DFT results

| compound | symmetry | system | theory | E_vac − E_VBM [eV] |
|---|---|---|---|---|
| (110)-oriented PdBaTe surface | I41md, #109 | 11.4 Å film | PBEsol | 3.48 |
| (010)-oriented LaBrI2 surface | P21/m, #11 | 11.4 Å film | r2SCAN | 6.20 |
| (110)-oriented IrAgCs2Cl6 surface | Fm-3m, #225 | 14.2 Å film | mBEEF | 5.77 |
| (11-20)-oriented Cu2MgCaP2 surface | P-3m1, #164 | 5.9 Å film | HSE06 | 4.18 |